DFT results

C-doped Rh(100) (one substitutional dopant, site 1.8 Å below the surface) (C displaced from the lattice site after relaxation) was studied in rev-vdW-DF2 (remark: this method missed its lab check on pure metals), where its substitution energy of C for Rh (C referenced to gas-phase CH4 minus 2 H2, Rh to solid Rh) equals 2.06 eV and its segregation energy E_seg with respect to the same type of site at a depth of 3.7 Å (negative if this site is favoured) equals -1.52 eV.

Cu substituting for Co at the Σ11 (113)[1-10] symmetric tilt grain boundary in fluorite CoSi2 (2.13 solute atoms per nm²) was studied in r²SCAN + Landauer transport (remark: this method missed its lab check on pure metals' clean boundaries; the solute hardly binds there; the solute's site lies off the boundary plane; may not be converged), where its added area-specific resistance vs. the undoped boundary equals -0.27 fΩ m², its areal resistance equals 1.71 fΩ m², its average probability of electron reflection equals 57.9 % and its Landauer G/A equals 0.3382 ×10¹⁵ S/m².

Within r²SCAN+rVV10, Sm-doped m-ZrO2 (P21/c), 18.8 cat% Sm, with 4.69% compensating O vacancies (stress-free, Zr26Sm6O61 SQS supercell, one configuration) (remark: not checked against measurements) is found to have a ⟨ε_∞⟩ of 4.69.

Within HSE06 on r²SCAN geometries, an In atom (neighbours O at 2.10, 2.12, 2.23, 2.23, 2.24, 2.40 and 2.60 Å; nearest metal Ga at 3.00 Å; 4.77 Å from the defect) at an O vacancy (charge +1; the missing O was bonded to 3 In and 1 Ga; nearest metals Ga at 2.1 Å, In at 2.1 Å, In at 2.3 Å, In at 2.5 Å and Ga at 3.3 Å) in amorphous indium-gallium oxide (1:1 In:Ga) (remark: not checked against measurements; a learned potential made the glass; this method's Ga and In couplings were 30 to 70% too small in two measured radicals; the isotropic part lacks core polarization; this form is never the stable one in HSE06) is found to have an isotropic ¹¹⁵In HFCC of 122 MHz, a principal value of A(¹¹⁵In) with the smallest magnitude of 119 MHz, a second-strongest principal hyperfine coupling to the indium-115 nucleus of 119 MHz and a largest-magnitude principal value of the ¹¹⁵In hyperfine tensor of 127 MHz.

Within r2SCAN, an O atom (bonded to 1 Ga and 3 Zn; 3.94 Å from the defect) at an O vacancy holding one H (charge +1; as H on metal; the missing O was bonded to 2 Ga and 1 Zn; nearest metals Ga at 1.8 Å, Zn at 1.9 Å, Zn at 2.5 Å, Ga at 3.2 Å and Zn at 3.6 Å) in amorphous gallium-zinc oxide (1:2 Ga:Zn) (remark: such values missed their lab check; a learned potential made the glass; includes a lasting rearrangement of the glass) is found to have a C_Q(¹⁷O) of -0.95 MHz and an EFG tensor asymmetry of 0.31.

Within transition-state theory on rev-vdW-DF2//r²SCAN+rVV10 (no better than guessing on published processes), the initial uptake of tricarbonyl(trimethylenemethane)ruthenium after the inhibitor bis(dimethylamino)dimethylsilane (100 Pa; a full layer wherever it stays) on bare Pt(111) vs. methylated a-SiO2 as a SiOCH model (2.8 nm⁻² Si-CH3, 1.4 nm⁻² OH) (precursor partial pressure 10 Pa) (remark: this method missed its lab check on sticking probabilities; first steps on ideal surfaces, not a film's selectivity; one patch of a glass that a learned potential made; the limits are for a further step that takes 1 s or no time; the slab may have a lower form; this approach missed its lab check on selectivity; uptake on Pt(111) may be too high; uptake on SiOCH may be too high) is found to have a lower limit of log_10[R_uptake(Pt(111))/R_uptake(SiOCH)] at 150 °C of 21.5 and an orders of magnitude by which uptake on Pt(111) is faster than on SiOCH at 150 °C, upper limit of 22.5.

W_4 on the (101) surface of α-cristobalite SiO2 bearing 4.9 Cl atoms per nm² (before reaction with the surface) was studied in rev-vdW-DF2 (remark: the same calculation in r2SCAN+rVV10 missed its lab check; may include a change of the surface itself; rests on an intact structure that is metastable against reacting with the surface), where its energy of the heaped or upright form less the flat-lying form equals -1.38 eV.

Within r²SCAN+rVV10, Pt(MeCp)Me3 adsorbed on hydroxylated monoclinic ZrO2(-111), with 4.5 bridging OH per nm² (molecularly adsorbed at 0.75 per nm²) is found to have a substrate deformation energy E_def,sub of 0.07 eV, an adsorbate deformation energy of 0.03 eV, an interaction energy between the distorted adsorbate and distorted surface of -1.03 eV and an adsorption energy contribution from nonlocal vdW correlation of -0.53 eV.

The reaction Ru(tmm)(CO)3 → Ru(tmm)(CO)2* + CO (Ru(tmm)(CO)3 = tricarbonyl(trimethylenemethane)ruthenium) on amorphous WO3 with 4.1 OH/nm² (model of the native oxide on W) (supercell area of 1.46 nm²) was studied in rev-vdW-DF2//r²SCAN+rVV10 (remark: r2SCAN+rVV10 missed its lab check on barriers; one patch of a glass that a learned potential made), where its E_a from the adsorbed state equals 1.65 eV and its apparent activation energy relative to the separated reactants equals 1.06 eV.

Within harmonic transition-state theory on r²SCAN+rVV10//rev-vdW-DF2, the decomposition of surface-bound CH2NH to surface-bound CH2N and hydrogen adatom on Ni(111) (remark: the same calculation in rev-vdW-DF2 missed its lab check on barriers) is found to have a log10 of the rate constant of the forward reaction in s⁻¹ at 200 °C of 6.1, a log10 of the rate constant of the forward reaction in s⁻¹ at 300 °C of 7.3, a log10 of the rate constant of the forward reaction in s⁻¹ at 400 °C of 8.2, a log10 of the site-normalized backward rate constant in s⁻¹ at unit coverages, 300 °C of 2.4 and a log10 of the reactive sticking probability at 300 °C of 0.0.

One impact of a neutral 15 eV Ar atom on pristine copper (111) surface (impact along the surface normal, target point offset 0.1 Å from the highest Cu, initial lateral distances 0.10 Å to top Cu and 1.36 Å to subsurface Cu (2.1 Å deep), substrate temperature 0 K, depths referenced to the highest host atom, positive inward) was studied in r²SCAN molecular dynamics (remark: one trajectory, not a mean), where its potential energy change at 1.3 fs equals -0.03 eV, its potential energy change at 8.9 fs equals -0.02 eV, its potential energy change at 16.6 fs equals 0.14 eV, its potential energy change at 24.4 fs equals 1.25 eV, its potential energy change at 35.1 fs equals 10.06 eV and its potential energy change at 60.2 fs equals 6.96 eV.

Within PBEsol + non-self-consistent spin-orbit coupling on rescaled r²SCAN geometries, a freestanding [110]-oriented nanowire, 0.44 nm in diameter, of Ta (space group Im-3m) (periodic cell containing 4 atoms) (remark: run without spin, though it may be magnetic) is found to have a DOS at E_F of 1.21 states/(eV atom).

The band of the antisymmetric W-F stretch of F bonded to W (one mode per cell) at the reacting site after the step O-H* + WF6 → O-WF5* + HF on hydroxylated (-111)-oriented monoclinic HfO2 surface with 2.3 × 10¹⁴ terminal and 2.3 × 10¹⁴ bridging OH per cm² (simulation cell of 1.3 nm²) was studied in rev-vdW-DF2 (remark: not checked against measurements; the product may have lower forms), where its surface-normal component of the infrared intensity per cell equals 0.2 km/mol.

The etch step (*N)SiF3 + HF(g) + HF(g) → *NH + HF(g) + SiF4(g) (HF breaking the last Si-N back bond, with a second HF as the proton's relay; once the site has reacted with 2 HF; the site also has a dative bond to *NH2) on a-Si3N4 (NH2 areal density = 4.3 nm⁻², NH areal density = 4.3 nm⁻²) (Si site with initial bond lengths Si–F 1.61, 1.61 and 1.63 Å, Si–N 1.73 and 2.15 Å, cleavage of the 1.73 Å bond, 1.16 nm² surface cell) was studied in HSE06-D3(BJ)//r²SCAN+rVV10 (remark: one patch of a glass that a learned potential made; one site of one small amorphous model; the surface is metastable, as it has a lower form), where its theoretical gap between the highest occupied and lowest unoccupied levels of the thin slab before reaction, including surface states equals 4.64 eV, its vacuum-referenced highest occupied eigenvalue of the slab prior to the step equals -5.59 eV and its slab LUMO energy vs. vacuum before the reaction step equals -0.95 eV.

Within PBE0-D3(BJ), the gas-phase reaction Nb(OMe)5 + NH3 → Nb(NH2)(OMe)4 + MeOH (remark: not checked against measurements) is found to have a ΔH_rxn at 298 K of 44.8 kJ mol⁻¹ and a reaction entropy ΔS_r (298 K, 1 bar) of 14 J/(mol K).

Within LAK on r²SCAN geometries, an In atom (neighbours O at 2.07, 2.09, 2.10 and 2.18 Å; nearest metal Zn at 3.00 Å; 2.02 Å from the defect) at an O vacancy (charge +1; the missing O was bonded to 1 In, 1 Ga and 1 Zn; nearest metals Ga at 1.6 Å, In at 2.0 Å, Zn at 2.4 Å, Zn at 3.2 Å and Zn at 3.3 Å) in amorphous oxide with a metal composition of In:Ga:Zn = 1:1:2 (remark: a learned potential made the glass; this form is never the stable one in HSE06) is found to have a N_s↑ − N_s↓ in the atom's PAW sphere of 0.020 electrons, a p component of the local spin magnetization in the PAW sphere of 0.020 electrons and a n_d↑ − n_d↓ in the atom's PAW sphere of 0.012 electrons.